First-principles data

formula, system, theory, remark, quadrupole coupling C_Q of ⁶⁷Zn [MHz], field-gradient asymmetry η
amorphous InGaZnO4 quenched at 270 K/ps, "Zn atom (neighbours O at 1.96, 2.00 and 2.06 Å; H at 1.59 Å; nearest metal In at 3.05 Å; 1.59 Å from the defect) at an O vacancy holding two H (charge 0; as two H on metals; the missing O was bonded to 2 In and 2 Zn; nearest metals Zn at 1.8 Å, Zn at 2.0 Å, In at 2.2 Å, Ga at 3.4 Å and Ga at 3.5 Å)", HSE06 on r2SCAN geometries, such values missed their lab check; a learned potential made the glass; includes a lasting rearrangement of the glass, -24.1, 0.80